orthorhombic Ti3NbC4 (No. 65) | r²SCAN | total magnetic moment per atom 0.00 Bohr magnetons per atom
tetragonal CuHg2AlTe4 (No. 82), temperature: 300, grain: 20 | Boltzmann equation in r2SCAN | κ_l,avg (300 K, phonon BTE, r2SCAN) 1.18 W/m-K | κ_lat along the lowest-conductivity axis (T = 300 K, BTE, r²SCAN) 1.15 W/m-K | κ_ph anisotropy ratio (max/min, 300 K, r2SCAN-BTE) 1.08 | ⟨Γ/ω⟩ (phonon BTE, r2SCAN, 300 K) 4.18 % | wave-like tunneling fraction of the lattice thermal conductivity at 300 K from the Boltzmann transport equation with r2SCAN 5.65 % | r²SCAN κ_l,avg at T = 300 K and grain size d = 20 nm 0.406 W/m-K
CeCu2Zn3 (P6/mmm), (30-31) surface | r²SCAN | γ_surf 1.33 J/m^2
Heusler Co2VAl, (110) surface plane | r²SCAN | work function 4.78 eV
monoclinic Sc8RuAg2 (No. 12), (112) surface plane | r²SCAN | work function 3.57 eV
tetragonal Ag2HgSiTe4 (No. 121) | r2SCAN+rVV10 with independent particles and HSE06's gap, at long wavelengths | long-wavelength birefringence in the independent-particle approximation 0.060 | long-wavelength refractive index (IPA) 3.28
B2 ruthenium monoaluminide, spin-orbit: if heavy | linear response in r2SCAN | r2SCAN electron-phonon coupling constant λ including any spin-orbit correction 0.38
Fe3Al2Si4 (Cmcm) | r2SCAN, from the Fermi surface | mean plasma frequency 3.20 eV
orthorhombic In3PTe3 (No. 31) | G₀W₀@r2SCAN (with r2SCAN's spin-orbit coupling added) | theoretical lowest direct G₀W₀ quasiparticle gap including SOC 0.68 eV | theoretical E_g,dir − E_g (G0W0+SOC) 0.00 eV
cubic BiRhTe (No. 198), (100) surface plane | r²SCAN | γ_surf 0.74 J/m^2
monoclinic In2Sn (No. 12) | vdW-DF3-opt2 | volume per atom 26.9 Å^3/atom
orthorhombic Co7Ni2 (No. 63), (010) surface plane | r²SCAN | work function 4.74 eV
cubic ordered GaSb0.125As0.875 (No. 216), (311) surface plane | r²SCAN | γ_surf 0.80 J/m^2
BaY2Se4 (Pnma) | a fit to the RPA's screening (on r2SCAN's bands) | inverse screening length μ 1.22 Å⁻¹
Zr2Al3 (Fdd2), (001) surface | r²SCAN | γ_surf 2.06 J/m^2
monoclinic Li5YS4 (No. 12), temperature: 300 | Boltzmann equation in r2SCAN+rVV10 | isotropically averaged lattice contribution to the thermal conductivity at 300 K (vdW-corrected r2SCAN) 2.04 W/m-K | κ_lat along the lowest-conductivity axis (T = 300 K, BTE, r²SCAN) 1.67 W/m-K | κ_ph anisotropy ratio (max/min, 300 K, r2SCAN-BTE) 1.42 | ⟨Γ/ω⟩ (phonon BTE, r2SCAN, 300 K) 6.91 % | wave-like tunneling fraction of the lattice thermal conductivity at 300 K from the Boltzmann transport equation with r2SCAN 15.17 %